First-principles data

Crystal  Space group  Theory  net magnetization [μB per atom]
rhombohedral CdCN₂  R-3m  r2SCAN+rVV10  0.0